Computed values

PET-OMAD-S (machine-learned potential) gives HfTiWN3 in P3m1 an elastic constant C44 of 181.5 GPa, a Poisson's ratio (Hill average) of 0.348, a longitudinal speed of sound in a polycrystal of 5.861 km/s, a transverse speed of sound in a polycrystal of 2.830 km/s and an elastic Debye temperature of 436.2 K.